Calculated properties

We ran DFT-PBEsol on a 4-atom Ru cluster on α-cristobalite SiO2(101) with 4.9 NH2 per nm² (lowest form found, unreacted with the surface) (remark: the same calculation in r2SCAN+rVV10 missed its lab check; may include a change of the surface itself; an atom lies within the surface; includes the cost of raising sunken adatoms to the surface; rests on an intact structure that is metastable against reacting with the surface; the surface is metastable, as it has a lower form; the flat form isn't level) and found that its dissociation energy for loss of one atom as an isolated adatom is 1.83 eV.